First-principles data

diamond(100)-(2×1), with one H on each dimer atom, after replacing 11.9 H per nm² by F, 1.01 nm² cell by r2SCAN+rVV10 (remark: from a provisional projection) -> ⟨ICOHP⟩ of F–C bonds, added F bound to 1 C -12.52 eV, mean F-C bond order (ICOBI) for added F bonded to 1 C 0.90